Calculated properties

## Ca₂Zn₃ [Immm, No. 71], substitutional Al on the Zn site (site 1 of 2), with 16.7% aluminum
TM results
density of states N(E) averaged over approximately EF ± 0.4 eV: 0.494 states/eV per atom

## P-Ti₃AlC
SCAN results
density of states N(E) averaged over approximately EF ± 0.4 eV: 0.640 states/eV per atom

## Mg₅PdZn₂ [Fmmm, No. 69], neutral Mg vacancy (6-fold site), simulation box of 32 atoms
v2-sregTM results
density of states N(E) averaged over approximately EF ± 0.4 eV: 0.348 states/eV per atom

## MgRh2Pt [P4/mmm]
vdW-DF2 results
density of states N(E) averaged over approximately EF ± 0.4 eV: 0.831 states/eV per atom

## Zr₅TaRu₈Ga₂ [P2/m, No. 10]
hybrid DFT (HSE06) results
density of states N(E) averaged over approximately EF ± 0.4 eV: 0.224 states/eV per atom

## ZrPdAl₅ [P4/mmm, No. 123], substitutional Ni on the Al site (11-fold site), substituted fraction x = 1/20
DFT-PBEsol results
density of states N(E) averaged over approximately EF ± 0.4 eV: 0.326 states/eV per atom

## U2Ni2Sn [P4/mbm], Co substituting for Ni, 12.5% Co
LDA+SOC results
density of states N(E) averaged over approximately EF ± 0.4 eV: 2.147 states/eV per atom
net spin magnetisation per cell: 3.261 μ_B
largest on-site spin moment: 0.430 μ_B
maximum on-site orbital magnetic moment (absolute value): 0.383 μ_B

## Sr2MgCd3Sb2Bi2 [Cm]
DFT-PBEsol results
density of states N(E) averaged over approximately EF ± 0.4 eV: 0.052 states/eV per atom
mixing enthalpy with respect to P3m1 SrMg₂SbBi and P3m1 SrCd₂SbBi: -2.105 meV atom⁻¹

## Ti₃MoCo₂Si₂Ge [Pm, No. 6]
BEEF-vdW results
density of states N(E) averaged over approximately EF ± 0.4 eV: 0.620 states/eV per atom

## La₂MnCo₃As₄ [P4̄m2, No. 115], substitutional Ge on the As site (site 2 of 3), substituted fraction x = 1/16
DFT (r2SCAN) results
remark: not the ground state; doubtful: the cells may differ in a second way, such as a distortion that only some of them made, so their differences needn't come from the stated change
density of states N(E) averaged over approximately EF ± 0.4 eV: 0.464 states/eV per atom
spin polarization near the Fermi level: -19.75 %
largest on-site spin moment: 3.999 μ_B

## Sr₂PdIn₂Sn₄ [I4/mmm, No. 139], substitutional La on the Sr site, substituted fraction x = 1/8
HISS results
density of states N(E) averaged over approximately EF ± 0.4 eV: 0.405 states/eV per atom

## Mo₄Al₃ [I4/mmm, No. 139], substitutional Ga on the Al site (next to 8 Al and 6 Mo), substituted fraction x = 1/15
hybrid DFT (HSE06) results
density of states N(E) averaged over approximately EF ± 0.4 eV: 0.371 states/eV per atom

## LaIr [P6₃/mmc, No. 194], substitutional Y on the La site, substituted fraction x = 1/16
DFT-PBEsol results
density of states N(E) averaged over approximately EF ± 0.4 eV: 0.463 states/eV per atom

## TiTaNb6 [Amm2], Zr substituting for Nb (site 2 of 4), 1 in 24
TASK results
density of states N(E) averaged over approximately EF ± 0.4 eV: 1.296 states/eV per atom

## Ag₁₄InSn [P4/mmm, No. 123]
DFT (LDA) results
density of states N(E) averaged over approximately EF ± 0.4 eV: 0.287 states/eV per atom

## Zr₃Co₄Ge₂Si₂ [Immm, No. 71], neutral Zr vacancy (12-fold site), simulation box of 33 atoms
optB88-vdW results
density of states N(E) averaged over approximately EF ± 0.4 eV: 0.797 states/eV per atom

## Ti3VSi2Ge2 [Pmmm], neutral Si vacancy, 32-atom cell
DFT-PBEsol results
density of states N(E) averaged over approximately EF ± 0.4 eV: 0.755 states/eV per atom

## HfZr₂NbN₄ [I4̄m2, No. 119], neutral Nb antisite on the Zr site (site 1 of 2), simulation box of 32 atoms
DFT (r2SCAN) results
density of states N(E) averaged over approximately EF ± 0.4 eV: 0.382 states/eV per atom

## Ta₅Re₆Si [Cmmm, No. 65]
N12 results
density of states N(E) averaged over approximately EF ± 0.4 eV: 0.442 states/eV per atom

## Y₆PtTe₃S₂ [C2/m, No. 12], substitutional Se on the Te site (site 1 of 2), substituted fraction x = 1/12
hybrid DFT (HSE06) results
density of states N(E) averaged over approximately EF ± 0.4 eV: 0.327 states/eV per atom

## Ti₄O₅ [I4/m, No. 87], substitutional In on the Ti site, substituted fraction x = 1/16
SG4 results
density of states N(E) averaged over approximately EF ± 0.4 eV: 0.430 states/eV per atom

## LaNi6Cu6 [C2/m], neutral Cu vacancy (site 3 of 3), 26-atom cell
DFT-PBEsol results
density of states N(E) averaged over approximately EF ± 0.4 eV: 0.890 states/eV per atom

## Bi₂CuO₄ [P4/ncc, No. 130], substitutional Cl on the O site, substituted fraction x = 1/16
DFT-PBEsol results
remark: not the ground state
density of states N(E) averaged over approximately EF ± 0.4 eV: 0.187 states/eV per atom
spin polarization near the Fermi level: -57.12 %
net spin magnetisation per cell: 3 μ_B
largest on-site spin moment: 0.487 μ_B

## Ta₄CN₃ [P6̄m2, No. 187]
BLYP results
density of states N(E) averaged over approximately EF ± 0.4 eV: 0.356 states/eV per atom

## La₆AsP₂Te₃ [P1̄, No. 2], substitutional S on the P site, substituted fraction x = 1/8
DFT (r2SCAN) results
density of states N(E) averaged over approximately EF ± 0.4 eV: 0.422 states/eV per atom

## HfCoAl₂ [P4/mmm, No. 123]
r2SCAN+rVV10 results
density of states N(E) averaged over approximately EF ± 0.4 eV: 0.505 states/eV per atom
spin polarization near the Fermi level: -13.92 %
largest on-site spin moment: 0.845 μ_B

## CaRuBN [P4/nmm]
SCAN+rVV10 results
density of states N(E) averaged over approximately EF ± 0.4 eV: 0.470 states/eV per atom

## SrCu₂Si₂ [I4/mmm, No. 139], substitutional Li on the Cu site, substituted fraction x = 1/10
hybrid DFT (HSE06) results
density of states N(E) averaged over approximately EF ± 0.4 eV: 0.278 states/eV per atom

## Lu₃TlC [Pm3̄m, No. 221]
DFT (r2SCAN) results
density of states N(E) averaged over approximately EF ± 0.4 eV: 0.153 states/eV per atom

## MgCu₉In₂ [C2/m, No. 12], neutral In antisite on the Cu site (site 3 of 3), simulation box of 36 atoms
HSEsol results
density of states N(E) averaged over approximately EF ± 0.4 eV: 0.295 states/eV per atom

## Ta₂WAl [P4/mmm, No. 123], neutral Ta antisite on the W site, simulation box of 32 atoms
hybrid DFT (HSE06) results
density of states N(E) averaged over approximately EF ± 0.4 eV: 0.434 states/eV per atom

## Sr2Au4InSn3 [P-4m2], Mg substituting for In, 1 in 4
DFT (r2SCAN) results
density of states N(E) averaged over approximately EF ± 0.4 eV: 0.371 states/eV per atom